{"formula": "H interstitial (H_i) near the interface, o-Hf0.5Zr0.5O2(100) on a-Al2O3", "case": "6.4 Å into the orthorhombic Hf0.5Zr0.5O2 from interface 1, bonded to 1 O at charge +1, bonded to 1 Hf + 2 Zr at charge -1", "xc": "DFT-HSE06", "remark": "one site in one model", "net magnetic moment (spin only) in charge state +1 [Bohr magnetons]": 0.00, "shortest bond length of the H atom, to O, charge state +1 [Å]": 0.970, "atomic charge of H in the intrinsic atomic orbital basis, charge state +1 [e]": 0.36}
{"formula": "N substituting for O, with H added, near the a-Al2O3/a-InGa3Zn2O8 interface", "case": "2.5 Å into the amorphous InGa3Zn2O8 from interface 1", "xc": "DFT-HSE06", "remark": "one site in one model; the passivant doesn't stay bonded at the defect", "net magnetic moment (spin only) in charge state +4 [Bohr magnetons]": 2, "Hirshfeld spin population of the most spin-polarized atom, N, charge state +4 [Bohr magnetons]": 1.24}
{"formula": "S on N's site with added H near the interface of Al2O3 on GaN(0001)", "case": "4.1 Å into the GaN from interface 1, the Ga face, (0001), of GaN against Al2O3", "xc": "DFT-HSE06", "remark": "one site in one model", "net magnetic moment (spin only) in charge state +1 [Bohr magnetons]": 1, "Hirshfeld spin population of the most spin-polarized atom, Ga, charge state +1 [Bohr magnetons]": 0.31}
{"formula": "N vacancy near the Si3N4/polar-GaN interfaces", "case": "1.8 Å into the amorphous Si3N4 from interface 2, the N face, (000-1), of GaN against Si3N4, at a site bonded to 3 Si", "xc": "DFT-HSE06", "remark": "one site in one model", "net magnetic moment (spin only) in charge state +1 [Bohr magnetons]": 0.00, "minimum Si–Si distance across the vacancy (q = +1) [Å]": 2.54}
{"formula": "near-interface Ge vacancy in SiO2/Si0.75Ge0.25(001) (Si0.75Ge0.25 pseudomorphic to Si)", "case": "4.7 Å into the Si0.75Ge0.25 from interface 2, at a site bonded to 1 Ge + 3 Si", "xc": "DFT-HSE06", "remark": "one site in one model", "net magnetic moment (spin only) in charge state -2 [Bohr magnetons]": 0.00, "minimum Si–Si distance across the vacancy (q = -2) [Å]": 2.58}
{"formula": "an O vacancy near the interface of amorphous Al2O3 on bixbyite In2O3(001)", "case": "5.1 Å into the amorphous Al2O3 from interface 2, at a site bonded to 3 Al", "xc": "DFT-HSE06", "remark": "one site in one model", "net magnetic moment (spin only) in charge state 0 [Bohr magnetons]": 0.00, "minimum Al–Al distance across the vacancy (q = 0) [Å]": 2.66}
{"formula": "C on O's site with added H near the interface of amorphous SiO2 on β-Ga2O3(-201)", "case": "3.2 Å into the β-Ga2O3 from interface 1", "xc": "DFT-HSE06", "remark": "one site in one model; the passivant doesn't stay bonded at the defect; its depth differs with its charge", "net magnetic moment (spin only) in charge state -1 [Bohr magnetons]": 0.00}
{"formula": "C vacancy near the interface of SiO2 on the polar faces of 4H-SiC (model 3)", "case": "3.2 Å into the 4H-SiC from interface 2, the C face, (000-1), of 4H-SiC against SiO2, at a site bonded to 4 Si", "xc": "DFT-HSE06", "remark": "one site in one model; the carrier is trapped on other atoms nearby; involves a charge that breaks a bond of the interface's own", "net magnetic moment (spin only) in charge state -2 [Bohr magnetons]": 0.00, "minimum Si–Si distance across the vacancy (q = -2) [Å]": 2.65}
{"formula": "Si vacancy decorated with 4 H atoms near the interface of Si4O5N2 on Si(001)", "case": "1.0 Å into the Si from interface 1", "xc": "DFT-HSE06", "remark": "one site in one model; the defect moves or rebonds away from this site", "net magnetic moment (spin only) in charge state +1 [Bohr magnetons]": 1, "Hirshfeld spin population of the most spin-polarized atom, Si, charge state +1 [Bohr magnetons]": 0.47}
{"formula": "an O vacancy near the interface of orthorhombic HfO2(100) on amorphous SiO2", "case": "4.4 Å into the amorphous SiO2 from interface 1, at a site bonded to 2 Si", "xc": "DFT-HSE06", "remark": "one site in one model", "net magnetic moment (spin only) in charge state 0 [Bohr magnetons]": 0.00, "minimum Si–Si distance across the vacancy (q = 0) [Å]": 2.52}
{"formula": "added germanium atom in amorphous SiOₓ at x = 1.5", "case": "charge +2, mean over cells' lowest sites", "xc": "DFT-r2SCAN", "remark": "the glass is a bond-switching model", "spin moment of the whole cell (N↑ − N↓) [Bohr magnetons]": 0.0}
{"formula": "Ga_As substitutional defect near the HfO2/GaAs(110) interface", "case": "5.2 Å into the GaAs from interface 1, the upper (110) face of GaAs against HfO2, at a site bonded to 4 Ga", "xc": "DFT-HSE06", "remark": "one site in one model", "net magnetic moment (spin only) in charge state -1 [Bohr magnetons]": 1, "shortest bond length of the Ga atom, to Ga, charge state -1 [Å]": 2.391, "atomic charge of Ga in the intrinsic atomic orbital basis, charge state -1 [e]": -0.28, "Hirshfeld spin population of the most spin-polarized atom, Ga, charge state -1 [Bohr magnetons]": 0.21}